First-principles data

| formula | space group | case | method | cell volume per atom [Å³ per atom] |
|---|---|---|---|---|
| ScRuCo2C | P4/mmm | - | GGA-PBEsol | 11.5 |
| MgLa2Y | P4mm | -0.8% biaxial strain in the (001) plane | r²SCAN | 32.7 |
| Pb2SeTe | R-3m | - | N12 | 31.5 |
| GaB3N2P2 | Imm2 | - | rev-vdW-DF2 | 13.7 |
| Ti$_3$Ni | Pm$\bar{3}$n | - | HISS | 14.7 |
| Cd$_2$Si$_2$PSb$_3$ | C2 | - | r2SCAN+SOC | 27.8 |
| ZrSSe | Pnma | - | r²SCAN | 21.9 |
| Cs3RbTe2 | P-4m2 | - | vdW-DF3-opt1 | 54.5 |